Calculated properties

| compound | space group | theory | remark | energy of mixing from ZrC and TaC in the Fm-3m structure [meV/atom] |
|---|---|---|---|---|
| tetragonal ZrTaC2 | P4/mmm, #123 | DFT-r2SCAN | doubtful: it includes the strain energy of another functional's geometry | -2.716 |